First-principles data

## tetragonal CuAl2 (copper dialuminide) [I4/mcm], Pd substituting for Al
r2SCAN results
Ω_rel (supercell size: 192 sites): -2.6 Å^3
nearest defect atom–Al distance: 2.52 Å
distance of the Pd defect atom from the centre of its site: 0.19 Å
Bader net charge of the palladium atom forming the defect: -1.16 e

## acetone adsorbed on hydroxylated monoclinic ZrO2(-111), with 4.5 bridging OH per nm², intact molecule, surface coverage 0.75 nm^-2
HSE06-D3//r2SCAN+rVV10 results
remark: not checked against measurements; a bond of the surface opens
energy of adsorption, negative when adsorption is favorable: -1.38 eV

## free pair of neutral aluminum and antimony atoms, lowest electronic state found, relative to the separated-atom limit
scalar-relativistic r2SCAN results
remark: not checked against measurements
interaction energy at a separation of 0.2 Å: 11634.7 eV
interaction energy at a separation of 0.25 Å: 7174.2 eV
interaction energy at a separation of 0.3 Å: 4776.3 eV
interaction energy at a separation of 0.35 Å: 3327.0 eV
interaction energy at a separation of 0.45 Å: 1696.3 eV
interaction energy at a separation of 0.5 Å: 1254.2 eV

## Lu-doped monoclinic ZrO2 (P21/c) with Lu on 18.8% of cation sites and charge-compensating vacancies on 4.69% of O sites, fully relaxed Zr26Lu6O61 supercell, one special quasi-random structure
HSE06 results
remark: not checked against measurements; the monoclinic phase is strongly distorted
shortest edge length of the pseudo-cubic unit cell: 5.195 Å
bpc (apc ≤ bpc ≤ cpc): 5.199 Å
longest cell edge in the pseudocubic setting: 5.332 Å

## SiH4 adsorbed on hydroxylated α-Al2O3(1-102), with 4.1 terminal OH and 4.1 bridging OH per nm², intact molecule, surface coverage 0.82 nm^-2
r2SCAN+rVV10 results
shortest interfacial H-Al bond, adsorbate H to substrate Al: 1.87 Å
largest Si-H bond length change upon adsorption: 0.012 Å

## SiCl2SiCl3* → SiCl3* + SiCl2* on Si-terminated PtSi(011) (lattice parameters b < a < c)
r2SCAN+rVV10//rev-vdW-DF2 results
remark: the same calculation in rev-vdW-DF2 missed its lab check; the saddle is mainly another motion than the bond's breaking; further bonds break past the saddle
Ea from the adsorbed reactant: 0.82 eV

## AlClF2(a) → AlClF(a) + F(a) on NiAl(110)-Al/Ni
r2SCAN+rVV10//rev-vdW-DF2 results
remark: the same calculation in rev-vdW-DF2 missed its lab check
Ea from the adsorbed reactant: 0.92 eV
transition-state energy referenced to the vapour-phase reactant: -1.27 eV

## bare TiN(100), reaction [C4H3S]* + Ru(EtCp)2 → EtCp* + [C4H3S]Ru(EtCp)* (Ru(EtCp)2 = bis(ethylcyclopentadienyl)ruthenium) at a full inhibitor layer of thiophene (bound by thiophene → C4H3S* + ½ H2; 3.9 per nm²), less one molecule per cell,, 1.78 nm² cell, gas at 10 Pa
transition-state theory on rev-vdW-DF2//r2SCAN+rVV10 results
remark: not checked against measurements; from a constrained structure, not a true saddle; with estimated vibrations
log10 of the first-order rate constant for reaction of the adsorbed species, in s⁻¹, at 250 °C: -22.2

## [Zn(C2H7NO)(H2O)4]2+ cation in aqueous media, octahedral, singlet, ligand bound by 1 alcohol OH and 1 amine N, protonated at coordinated alcohol O; ligand, in any protonation state: ethanolamine
ωB97M-V/SMD//B3LYP-D4 with no outer waters results
HOMO energy: -10.815 eV
orbital energy of the possibly diffuse LUMO: 0.372 eV
solvation free energy (continuum model): -858.6 kJ mol⁻¹
μ (center-of-mass origin): 5.80 D

## α-cristobalite SiO2(101) with 4.9 single silanols per nm², band of the O-H stretch of hydrogen-bonded OH bonded to Mo and Si (one mode per cell) at the reacting site after the step Mo(CO)6 → Mo(CO)5* + CO, 1.6 nm² cell
rev-vdW-DF2 results
remark: the product may have lower forms
average bond length for the stretching mode: 0.991 Å

## the reaction Ir(acac)(CO)2(g) + 1/2 BH3(g) → Ir(s) + 1/2 BH2OC(CH3)(CHC(CH3)(O))(g) + 2 CHCOH(g) + 1/2 CO2(g), acac: acetylacetonate
r2SCAN+rVV10//rev-vdW-DF2 results
remark: this method missed its lab check, putting depositions too far uphill
ZPE-uncorrected reaction energy (electronic energies only): 4.26 eV
ΔG_rxn (200 °C, each gas at 1 bar): 2.96 eV
ΔG_rxn (300 °C, each gas at 1 bar): 2.71 eV
ΔG_rxn (400 °C, each gas at 1 bar): 2.46 eV

## free pair of neutral iron and bismuth atoms, energies in the center-of-mass system, classical scattering by the repulsive branch of the lowest state identified
scalar-relativistic PBE0 results
remark: not checked against measurements
momentum transfer cross-section σmt at a collision energy of 100 eV: 4.86 Å²
momentum transfer cross-section σmt at a collision energy of 300 eV: 3.06 Å²
momentum transfer cross-section σmt at a collision energy of 1000 eV: 1.69 Å²
momentum transfer cross-section σmt at a collision energy of 3000 eV: 0.927 Å²

## a-HfO2 slab with 6.7 surface OH per nm², reaction [C5H13O2Si]* + HfCp(NMe2)3 → NMe2* + [C5H13O2Si]Hf(C5H5)(NMe2)2* (HfCp(NMe2)3 = (cyclopentadienyl)tris(dimethylamido)hafnium) at a full inhibitor layer of trimethoxy(propyl)silane (bound by Si(nPr)(OMe)3 + H* → SiC5H13O2* + CH4O; 2.5 per nm²), cell footprint 1.19 nm², gas pressure set to 10 Pa
transition-state theory on optB88-vdW//r2SCAN+rVV10 results
remark: not checked against measurements; from a constrained structure, not a true saddle; one patch of a glass that a learned potential made; with estimated vibrations
Arrhenius activation energy at 250 °C, relative to the adsorbed state: 3.09 eV
log10 of the first-order rate constant for reaction of the adsorbed species, in s⁻¹, at 250 °C: -21.7
log10 of the reactive uptake coefficient at 250 °C: -33.0

## bcc W(110) after random deposition of 7.9 C atoms/nm² and subsequent annealing, averaged over 2 independent structures, in-plane cell area 114 Å²
PBEsol + Boltzmann transport results
remark: the same calculation in r2SCAN missed its lab check
diffusivity of surface scattering, 1 - p (0 if perfectly specular): 0.729
Δρ·d per surface, thick-film limit, averaged over current directions: 9.78 μΩ cm nm
resistivity increase due to surface scattering times film thickness, per surface, for thick films carrying current along [001]: 11.85 μΩ cm nm
resistivity increase due to surface scattering times film thickness, per surface, for thick films carrying current along [1-10]: 7.72 μΩ cm nm

## bare Ag(111), etch step SF6(g) → 3 F (each on 2 Ag) + SF3 (near the surface, with no covalent bond to it), where the SF3 is held as a cation (SF6 breaking its S-F bond), 1.15 nm² cell
r2SCAN+rVV10 results
remark: a structure isn't fully relaxed
F-S separation at the saddle point (bond broken in the reaction): 1.77 Å
lower bound on the imaginary frequency of the transition state: 328 1/cm

## gas-phase dissociation C2F5CH=CH2⁺ → CH2CHCF2CF2⁺ + F, parent molecule: 3,3,4,4,4-pentafluoro-1-butene
ωB97M-V//ωB97X-D3(BJ) results
remark: not checked against measurements
ΔE_diss(0 K): 2.82 eV